Calculated properties

[PBEsol] TaNbO₄F₂ in #44: energy of mixing from TaO2F and NbO2F in the Imma structure = -2.086 meV/atom